DFT results

formula; symmetry; system; measured; method; result
Sc5Zr5Ga6; Amm2; -; -; r²SCAN; bulk modulus 96 GPa
FeAl₂S₄; P3̄m1, No. 164; -; -; r2SCAN+rVV10; net magnetic moment 0.00 μB per atom
ordered AuIn₀.₅Ga₀.₅O₂; P3̄m1, No. 164; -; -; HSE06; net magnetic moment 0.00 μB per atom
Mo₅B₃ (213); I4/mcm, No. 140; -; -; r²SCAN; work function 4.44 eV
Na₂Cu₂HfS₄; C2/m, No. 12; -; -; r2SCAN+rVV10; volume 18.0 Å³ per atom
alamosite (PbSiO₃); -; -; density 6.49 g/cm³ (monoclinic, 293 K); r2SCAN0; "calculated least direct gap 5.20 eV; density 6.35 g/cm³; energy above competing phases -20 meV/atom"
Zn₂MoO₄(SO₃); P2₁, No. 4; -; -; HSE06; "calculated least direct gap 5.05 eV; density 3.50 g/cm³; energy above competing phases 65 meV/atom"
γ-Ca₂GeO₄; -; -; -; r2SCANh; static dielectric constant 7.6
W₂Mo₃Si₃ (031); Ibam, No. 72; -; -; r²SCAN; work function 4.47 eV
SrCu4As2; R-3m; (10-17) surface; -; r2SCAN+rVV10; work function 4.15 eV
ordered AuTe₀.₅S₀.₅; Cm, No. 8; -; -; HSE06; calculated least direct gap 1.64 eV
MgV₂O₅; Cmcm, No. 63; -; -; r2SCAN+U+rVV10; "shear modulus 40 GPa; Young's modulus 108 GPa"
Ag3PSe4; Pmn21; -; -; r²SCAN; "electron-phonon coupling λ with 0.05 holes per atom in r2SCAN 0.365; logarithmic mean energy of the phonons that couple with 0.05 holes per atom in r2SCAN 8.5 meV; superconducting temperature by anisotropic theory with 0.05 holes per atom in r2SCAN 0.2 K; superconducting temperature with 0.05 holes per atom in r2SCAN 0.2 K"
Ca3Mn2O7; Cmc21; -; -; Boltzmann equation in r2SCAN+U; "share of the lattice thermal conductivity that is tunnelling between modes at 300 K by the Boltzmann equation in r2SCAN+U 15.86 %; mean width of the phonons, as a share of their frequency, at 300 K by the Boltzmann equation in r2SCAN+U 2.32 %"
CaVO₂; R3̄m, No. 166; -; -; r2SCAN with the gap of HSE06, with independent particles; "film's extinction coefficient k at 193 nm 0.31; film's refractive index n at 193 nm 1.88"
V₄Ga₂N; I4₁/amd, No. 141; -; -; r²SCAN; net magnetic moment 0.34 μB per atom